First-principles data

Formula	Case	Theory	Remark	Result
intergranular diffusion of Mo along the Σ5 (310)[001] symmetrical tilt boundary in fcc Rh	-	DFT (PBEsol)	the same calculation in r2SCAN missed its lab check	excess energy of Mo on a substitutional site over the most favorable Mo configuration there 0.00 eV; relative stability of the Mo interstitial/interstitialcy (energy above the lowest-energy Mo state there) 1.25 eV
non-crystalline Ga-Zn oxide of metal composition Ga:Zn = 5:1	Ga atom (neighbours O at 1.81, 1.82, 1.83 and 1.89 Å; nearest metal Ga at 3.14 Å; 2.42 Å from the defect) at interstitial H (charge +1; as a hydroxyl; nearest metals Ga at 2.4 Å, Ga at 2.4 Å, Ga at 2.8 Å, Ga at 3.0 Å and Ga at 3.1 Å)	LAK ΔSCF on r²SCAN geometries	not checked against measurements; a learned potential made the glass; without the cell's charged background, about 0.2 eV higher per unit of positive charge	Ga 2p chemical shift in binding energy, referenced to the average of all Ga sites in the defect-free film 0.20 eV
HBr-covered hexagonal La$_2$O$_3$(0001) (0.8 HBr per nm², starting from the bare surface)	1.20 nm^2 surface supercell	r²SCAN+rVV10	from a provisional projection	mean ICOHP of the intact O–La back bonds before modification, for surface O bonded to 1 H of the added atoms -4.56 eV; final-state average ICOHP of the unbroken back bonds to La of surface O atoms having 1 added H neighbors -2.83 eV
H_i in the interfacial region of SiO$_2$ on Ge(001)	7.2 Å into the Ge from interface 2, bonded to 2 Ge at charge +1, bonded to 1 Ge at charge -1	DFT (r2SCAN)	one site in one model; shallow levels aren't counted	preferred charge state for a Fermi level at the Ge valence-band edge 1 e; defect charge state with the Fermi level at the Ge conduction band edge -1 e